Calculated properties

crystal & symmetry & system & theory & remark & surface energy [J/m²] \\
\hline
K$_3$SbSeS$_3$(10$\bar{1}$1) & R3c, no. 161 & - & DFT-r2SCAN & - & 0.27 \\
NbRhP(112) & Pnma, no. 62 & - & DFT-r2SCAN & - & 1.86 \\
Na3GeTe3 & P21/c & (100) surface & r2SCAN+rVV10 & - & 0.31 \\
Ba$_7$Sb$_3$O$_2$(101) & I4/mmm, no. 139 & - & DFT-r2SCAN & - & 0.45 \\
Pb16MnZr15O48 & P1 & (010) surface & DFT-r2SCAN & may be polar & 1.03 \\
FeCo2 & P4/mmm & (001) surface & DFT-r2SCAN & - & 2.76 \\
Sr3Ga2O6 & P21/c & (10-2) surface & DFT-r2SCAN & - & 0.86 \\
PdAl$_3$(120) & P2$_1$/m, no. 11 & - & DFT-r2SCAN & - & 1.04 \\
Mg$_8$Ga$_{15}$AlSi$_8$As$_{32}$(103) & I$\bar{4}$, no. 82 & - & DFT-r2SCAN & - & 0.81 \\
TiFeNi14 & P4/mmm & (101) surface & DFT-r2SCAN & - & 2.18 \\
B4 MgS(10$\bar{1}$0) & - & - & r2SCAN+rVV10 & - & 0.73 \\
Sc$_7$In$_8$VSe$_{16}$(001) & C2/m, no. 12 & - & DFT-r2SCAN & - & 0.11 \\
GdPt(001) & Pnma, no. 62 & - & r2SCAN+rVV10 & - & 1.44 \\
alpha-MnB$_2$O$_4$(100) & - & - & r2SCAN+U & - & 0.91 \\
Mg$_4$Ag$_3$Tl(104) & P4/mmm, no. 123 & - & DFT-r2SCAN & - & 0.76 \\
(XeF$_2$)(IF$_5$) & I4/m, no. 87 & (101) slab & r2SCAN+rVV10 & - & 0.20 \\